1. an O vacancy with added 2 H near the interface of orthorhombic Hf0.5Zr0.5O2(100) on amorphous SiO2, 0.3 Å into the orthorhombic Hf0.5Zr0.5O2 from interface 1: HISS (remark: one site in one model; shallow levels aren't counted; the passivant doesn't stay bonded at the defect) stable charge state with the Fermi level at the VBM of orthorhombic Hf0.5Zr0.5O2 4 e, stable charge state (E_F at CBM of orthorhombic Hf0.5Zr0.5O2) -2 e